Computed values

MgZn7Se8 (F-43m, cubic), substitutional K on the Mg site (KMg), ordered phase of the alloy by DFT-HSE06 => distance from the K atom to its nearest neighbour, Se (charge +1) 2.89 Å, displacement of the K atom from the lattice site (charge +1) 1.16 Å, distance from the K atom to its nearest neighbour, Se (charge 0) 2.81 Å, displacement of the K atom from the lattice site (charge 0) 0.83 Å, distance from the K atom to its nearest neighbour, Se (charge -1) 2.84 Å, displacement of the K atom from the lattice site (charge -1) 0.26 Å
MgZnSe2 (P-4m2, tetragonal), substitutional K on the Mg site (KMg), ordered phase of the alloy by r²SCAN+rVV10 (remark: this charge state isn't settled) => distance from the K atom to its nearest neighbour, Se (charge 0) 2.86 Å, displacement of the K atom from the lattice site (charge 0) 0.46 Å